Q: What does r2SCAN give for Sr2MgIn8 in P4/mmm?
A: The bulk modulus is 37 GPa.

Task: estimate the r2SCAN result for monoclinic WO2(SeO3) in #9.
Answer: bulk modulus 50 GPa

Q: What does r2SCAN give for tetragonal MgAl2GeN4 in #121?
A: The bulk modulus is 189 GPa.

Q: What does r2SCAN give for miassite (Rh17S15)?
A: The bulk modulus is 174 GPa.

Task: estimate the r2SCAN result for cubic SnGe7 in #215.
Answer: bulk modulus 65 GPa

Task: estimate the r2SCAN result for tetragonal Ti2FeNiPt2Ga2 in #115.
Answer: bulk modulus 188 GPa

Task: estimate the r2SCAN result for Pd2TiIn in Fm-3m.
Answer: bulk modulus 158 GPa

Task: estimate the r2SCAN result for hexagonal Hf3FeAl3Si2 in #189.
Answer: bulk modulus 139 GPa